DFT results

Within DFT-LDA, PtSeS (P3m1) is found to have a density of states N(E) averaged over approximately E$_F$ ± 0.4 eV of 0.169 states/eV per atom.
cubic LiPdAl$_2$ (Fm$\bar{3}$m) was studied in BLYP, where its density of states N(E) averaged over approximately E$_F$ ± 0.4 eV equals 0.225 states/eV per atom.
A neutral H interstitial in bcc Fe (Im-3m) (32-atom cell) was studied in r²SCAN, where its density of states N(E) averaged over approximately E$_F$ ± 0.4 eV equals 0.725 states/eV per atom, its spin polarization P close to the Fermi level equals -62.27 %, its total magnetization of the cell equals 84 μB and its maximum site-projected spin moment equals 2.723 μB.
Sn3Ge5 (P-43m) was studied in GGA-PBEsol, where its density of states N(E) averaged over approximately E$_F$ ± 0.4 eV equals 0.080 states/eV per atom, its isotropic shear modulus μ (Hill approximation) equals 32.16 GPa, its Young's modulus E in the Hill approximation equals 80.82 GPa, its ΔE$_{mix}$ vs. Fd$\bar{3}$m Sn and Fd$\bar{3}$m Ge equals 37.12 meV atom⁻¹, its Poisson's ratio (Voigt–Reuss–Hill average) equals 0.256 and its Vickers hardness predicted by an empirical model equals 4.857 GPa.
Within GGA-PBE, a substitutional Ge impurity at the Al site (next to 2 Ir and 6 Rh) in monoclinic IrRh$_2$Al$_3$ (C2/m) (1 in 12) is found to have a density of states N(E) averaged over approximately E$_F$ ± 0.4 eV of 0.352 states/eV per atom.
Within r²SCAN, neutral Au on the Zn site (next to 2 Al, 4 Au and 4 Zn) in tetragonal Au$_4$Al$_5$Zn$_3$ (P$\bar{4}$2m) (24-atom cell) is found to have a density of states N(E) averaged over approximately E$_F$ ± 0.4 eV of 0.321 states/eV per atom.
Within GGA-PBE, a neutral C vacancy in rock-salt TaC (Fm-3m) (32-atom cell) is found to have a density of states N(E) averaged over approximately E$_F$ ± 0.4 eV of 0.333 states/eV per atom.
trigonal Ta$_3$NbS$_7$Se (P3m1) was studied in r2SCAN+D3(BJ) (remark: doubtful), where its density of states N(E) averaged over approximately E$_F$ ± 0.4 eV equals 0.623 states/eV per atom.